formula	case	method	remark	¹⁷O quadrupolar coupling constant C_Q [MHz]
low-density amorphous InGaZnO4 (5.24 g/cm³)	O atom (bonded to 2 In and 1 Zn; to 2 In, 1 Ga and 1 Zn without the defect; 2.17 Å from the defect) at interstitial H (charge +1; as a hydroxyl; nearest metals Zn at 2.5 Å, Zn at 2.5 Å, In at 2.8 Å, In at 2.8 Å and Ga at 2.9 Å)	HSE06 on r2SCAN geometries	such values missed their lab check; a learned potential made the glass; includes a lasting rearrangement of the glass	2.68